Calculated properties

- a-InGaZnO4 (low density, 5.53 g/cc), Ga atom (bonded to 4 O; 2.88 Å from the defect) at an O vacancy holding one H (charge +1; as H on metal; the missing O was bonded to 2 In and 1 Ga; nearest metals In at 2.1 Å, In at 2.2 Å, Ga at 2.9 Å, Zn at 3.8 Å and Zn at 4.1 Å): HSE06 on r²SCAN geometries (remark: such values missed their lab check; a learned potential made the glass) quadrupole coupling C_Q of ⁷¹Ga 29.9 MHz